DFT results

Ti5Cu3Ga2 (space group P3m1); PET-OMat-S (machine-learned potential); B_0: 93 GPa
NbKN2 (space group Fd-3m, no. 227); GGA-PBEsol; B_0: 98 GPa